At the PBEsol level, a (100) slab of platinum digermanide (Pnnm) (5.8 Å film) shows an average nearest-neighbour interatomic distance of 2.426 Å, a vertical distance between the film's topmost and bottommost nuclei of 4.776 Å and a shortest interatomic distance of 2.422 Å.

According to LDA, a (11-20) slab of Hg3S2Te (P3m1) (6.4 Å film) has an average nearest-neighbour interatomic distance of 2.520 Å, a vertical distance between the film's topmost and bottommost nuclei of 5.062 Å and a shortest interatomic distance of 2.442 Å.

According to PBEsol, a (100) slab of PbFBr (P4/nmm) (6.2 Å film) has an average nearest-neighbour interatomic distance of 2.619 Å, a vertical distance between the film's topmost and bottommost nuclei of 4.248 Å and a shortest interatomic distance of 2.296 Å.

At the PBEsol level, a (10-10) slab of ruthenium metal (about 12 Å thick, with Ni for the outermost Ru) shows an average nearest-neighbour interatomic distance of 2.563 Å, a separation of the outermost nuclei along the surface normal of 9.575 Å and a nearest-neighbour separation between a substitutional atom and the host film of 2.494 Å.

According to PBEsol, a (11-20) slab of rhombohedral lanthanum aluminum oxide (10.7 Å film) has an average nearest-neighbour interatomic distance of 1.968 Å, a vertical distance between the film's topmost and bottommost nuclei of 10.02 Å and a shortest interatomic distance of 1.813 Å.

At the PBE+D3(BJ) level, a 2D slab of TaAsBr (R3m) (3 layers) shows an average nearest-neighbour interatomic distance of 2.606 Å, a separation of the outermost nuclei along the surface normal of 16.08 Å and an average spacing between neighboring layers of 6.316 Å.

At the PBEsol level, the (100) surface of Ni2MnGa (I4/mmm) (7.5 Å film) shows an average nearest-neighbour interatomic distance of 2.443 Å, a vertical distance between the film's topmost and bottommost nuclei of 5.791 Å and a shortest interatomic distance of 2.367 Å.

According to PBEsol, a (100) slab of RuRh (C2) (9.1 Å film) has an average nearest-neighbour interatomic distance of 2.564 Å, a vertical distance between the film's topmost and bottommost nuclei of 7.784 Å and a shortest interatomic distance of 2.500 Å.